DFT results

clean CoSi2(111) surface with Si–Co–Si trilayer termination, C atom (bonded to 2 H and 2 C) of intact adsorbed CpH, θ = 0.91 nm⁻² by PBEsol ΔSCF on r²SCAN+rVV10 geometries (remark: its lab check passed, but had no case like this) => core-level C 1s binding energy (from the Fermi level, calibrated to one measured line) 284.41 eV
HfO2 in Pca2_1, nitrogen-strontium pair (NO–SrHf), defect charge 0, O site with CN = 3, C1 point symmetry by RPBE at r²SCAN's lattice => bond length N-O (at the defect) 1.406 Å
the reaction AlI* → Al* + I* on Al-terminated Al3Ta(110) by rev-vdW-DF2 (remark: this method missed its lab check; the saddle has no imaginary mode on a rigid slab) => energy of the transition state relative to the gas-phase reactant -1.58 eV
the gas-phase dissociation LaH → La + H by r²SCAN-D4//ωB97X-D3(BJ) (remark: not checked against measurements; includes a large, rough spin-orbit shift; an atom's spin-orbit lowering may be too small) => bond dissociation energy at 0 K 2.63 eV
aqueous-phase ligand exchange [Cu(C2H3O2)(H2O)] + C2H3O2⁻ ⇌ [Cu(C2H3O2)2]⁻ + H2O, ligand, in any protonation state: acetate by ωB97M-V/SMD//B3LYP-D4 with no outer waters (remark: this method missed its lab check; the method's mean absolute error on like measurements is 8.1 log units) => log10 of the binding constant at 25 °C 5.2, standard Gibbs energy of reaction at 25 °C -29.6 kJ/mol
gallium- and yttrium-codoped wurtzite AlN, with 8.33% and 8.33% of cation sites occupied, respectively, stress-free, Al40Ga4Y4N48 SQS supercell, one configuration, monodomain by LDA (remark: the same calculation in r2SCAN+rVV10 missed its lab check) => piezoelectric constant d33 7.6 pm/V, piezoelectric constant d31 -3.2 pm/V, piezoelectric constant d15 -4.3 pm/V, piezoelectric constant d33,f of a clamped film (along c) 5.25 pm/V
dissociative electron ionisation of an isolated HOCl molecule giving neutral ClO, H⁺ and 2 outgoing electrons by B2GP-PLYP-D3(BJ)//ωB97X-D3(BJ) (remark: not checked against measurements) => thermochemical threshold energy at 0 K 17.53 eV
oxygen interstitial defect in amorphous In-Ga-Zn oxide of metal composition In:Ga:Zn = 1:2:1, at a site where it rests at charge 0 as a peroxide ion, with O bonded to Ga at 1.89 Å, Zn at 2.09 Å, and O bonded to Zn at 2.03 Å, In at 2.16 Å, Fermi level at the conduction band minimum, against ½O2 by HSE06 (relaxed in HSE06) (remark: a learned potential made the glass; not checked against measurements, and a related check on crystals missed; one site in one model) => formation energy (charge 0) 0.83 eV, formation energy (charge -2) -1.47 eV
gaseous SbF, name: antimony monofluoride by ωB97M-V//ωB97X-D3(BJ) => Sb 5p share of the orbital emptied by vertical ionization 92 %, F 2p share of the orbital emptied by vertical ionization 6 %, root-mean-square radius of the orbital emptied by vertical ionization 1.6 Å
Pca2_1 ZrO2 (011) slab in vacuum (12 cation layers), P ∥ c, 3 H2O(ads) per face and 1 H⁺ transferred (+ face → − face) per 38 Å² cell by LDA on r²SCAN+rVV10 geometries (remark: not checked against measurements; rough, as the bare film leaves this phase) => energy change from the bare film (per cell, taking up H2O, negative if favorable) -9.373 eV
Be + Al system (two neutral atoms in free space), unrestricted formalism, lowest electronic state obtained by scalar-relativistic r²SCAN => expectation value of S² (0.25 Å apart) 0.79, expectation value of S² (0.3 Å apart) 3.75, expectation value of S² (0.35 Å apart) 3.75, expectation value of S² (0.4 Å apart) 3.75, expectation value of S² (0.45 Å apart) 3.75, expectation value of S² (0.5 Å apart) 3.75
amorphous InGaO_x (In/Ga = 3/1), O atom (bonded to 3 In; 3.25 Å from the defect) at an O vacancy (charge +2; the missing O was bonded to 2 In and 2 Ga; nearest metals In at 2.2 Å, Ga at 2.4 Å, In at 2.5 Å, Ga at 2.6 Å and Ga at 3.4 Å) by LAK on r²SCAN geometries (remark: such values missed their lab check; a learned potential made the glass; includes a lasting rearrangement of the glass) => quadrupole coupling C_Q of ¹⁷O 3.63 MHz